With HSE, we obtain for barium cadmium titanium selenide (BaCdTiSe4) [P21/m] (+2% biaxial strain in the (100) plane, other dimensions held) a computed direct gap Eg,dir of 2.561 eV.
With HSE, we obtain for Cd5MgSe4Te2 [P3m1] (-0.8% uniaxial strain along [11-20]) a computed direct gap Eg,dir of 1.025 eV, a strain energy per atom of 0.317 meV/atom and a uniaxial stress (tension positive) of -0.352 GPa.